Calculations on a neutral Al-on-Y antisite in YPd2Al [P63/mmc] (32-atom cell, from the pure elements) with r²SCAN yield a formation energy E$_f$ of 1.56 eV. Calculations on the neutral Sn vacancy (site 1 of 3) in ordered Sn$_{0.75}$Ge$_{0.25}$S$_{0.25}$Se$_{1.75}$ [P3m1, #156] (48-atom cell, from the pure elements) with r²SCAN+D3(BJ) yield a formation energy E$_f$ of 2.85 eV. Calculations on a neutral Sn antisite on the Nb site in Nb$_2$SnTi [P4$_2$/mmc, #131] (32-atom cell, from the pure elements) with HSE06 (remark: doubtful: it includes the strain energy of another functional's geometry) yield a formation energy E$_f$ of 0.09 eV. With MACE-MPA-0 (machine-learned potential), we obtain for the neutral vanadium vacancy (next to 5 C and 1 N) in C$_3$N$_3$Ti$_4$V$_2$ [P4mm, #99] (48-atom cell, from the pure elements) a formation energy E$_f$ of 5.07 eV.